When the etch step (*N)2(*NH)SiF + HF(g) + NH3(g) → (*N)(*NH)SiF2 + *NH + NH3(g) (HF breaking the Si-N back bond (to *N), with NH3 as the proton's relay) on a-Si$_3$N$_4$ (NH$_2$ areal density = 4.3 nm⁻², NH areal density = 4.3 nm⁻²) (central Si with r(Si–F) = 1.61 Å and r(Si–N) = 1.70, 1.78, 1.82 Å before reaction, scissile bond 1.78 Å, A$_{cell}$ = 1.16 nm²) is calculated with HSE06-D3(BJ)//r2SCAN+rVV10 (remark: one patch of a glass that a learned potential made; one site of one small amorphous model; the surface is metastable, as it has a lower form), the calculated E$_{gap}$ (thin slab, incl. surface states, before reaction) is 4.55 eV, the E$_{HOMO}$ − E$_{vac}$ of the slab before reaction is -5.40 eV and the lowest unoccupied orbital energy of the initial slab on the absolute vacuum scale is -0.85 eV.
We ran HSE06-D3(BJ)//r2SCAN+rVV10 on the etch step (*O)SiF3 + H(g) → *O• + SiHF3(g) (H• breaking the last Si-O back bond, from the Si side; once the site has reacted with 1 HF) on F-terminated α-quartz SiO$_2$(0001) (9.7 F/nm²) (cell area 1.44 nm²) (remark: one edge is a state of the slab's back) and found that its calculated E$_{gap}$ (thin slab, incl. surface states, before reaction) is 7.74 eV, its E$_{HOMO}$ − E$_{vac}$ of the slab before reaction is -10.19 eV, its lowest unoccupied orbital energy of the initial slab on the absolute vacuum scale is -2.46 eV, its calculated thin-slab E$_{gap}$ incl. surface states after reaction and desorption of any volatile product is 3.61 eV, its highest occupied energy level of the slab relative to vacuum after the reaction step and removal of any gaseous product is -9.99 eV and its lowest unoccupied energy level of the slab relative to vacuum after the reaction step and removal of any gaseous product is -6.38 eV.